r2SCAN+rVV10 gives Co3NiPdPt (R3m, no. 160) a mean atomic volume of 12.2 Å³ per atom.